Simulation summary

With DFT-r2SCAN, we obtain for Al4CuAgNi (Pm, monoclinic) (remark: doubtful: it includes the strain energy of another functional's geometry) an energy of mixing from Ag2CuAl4 and Ni2CuAl4 in the R3m structure of 33.97 meV/atom.